an O vacancy near the interface of amorphous HfO2 on amorphous In2O3, 5.0 Å into the amorphous In2O3 from interface 1, at a site bonded to 4 In | DFT (r2SCAN) (remark: one site in one model; shallow levels aren't counted; the defect moves or rebonds away from this site; a lower structure may be missing) | stable defect charge from VBM to CBM of amorphous In2O3: 2 e